Calculated properties

Pt<sub>4</sub>TaHf in #65; RPA@r²SCAN (remark: doubtful: the cell and its end members may not have kept one structure); energy of mixing from HfPt2 and TaPt2 in the I4/mmm structure -10.01 meV/atom